Simulation summary

Task: estimate the HISS result for a film with its surfaces parallel to the (100) planes of PdF4 (thickness ≈ 12 Å).
Answer: computed minimum direct band gap 2.309 eV